DFT results

reaction Ti(CH3CH(CH3)O)4* → Ti(CH3CH(CH2)O)(CH3CH(CH3)O)3* + H* on Si/Ti-terminated C54-TiSi2(131) (axes a < b < c) by harmonic transition-state theory on rev-vdW-DF2 (remark: this method missed its lab check on barriers) -> decadic logarithm of the forward rate coefficient in s⁻¹ at 200 °C -0.8, decadic logarithm of the forward rate coefficient in s⁻¹ at 300 °C 1.5, decadic logarithm of the forward rate coefficient in s⁻¹ at 400 °C 3.1, base-10 logarithm of the per-site reverse rate constant in s⁻¹ at 300 °C and unit coverages 3.5, log₁₀ of the surface reaction probability per collision from the gas phase at 300 °C 0.0